Simulation summary

* SiH2N(C(CH3)(NCH3))(CH3) adsorbed on Sc/Si-terminated ScSi(010) (axes c < a < b): rev-vdW-DF2 (remark: the program warned about an electronic state) d_min(N–Sc), adsorbate N to surface Sc 2.25 angstrom, d_min(Si–Sc), adsorbate Si to surface Sc 2.73 angstrom, shortest Si-Si bond length at the adsorbate/surface interface 2.85 angstrom, d_min(H–Sc), adsorbate H to surface Sc 2.22 angstrom, largest C-N bond length inside the adsorbate 1.48 angstrom, d(C–C) in the adsorbate 1.51 angstrom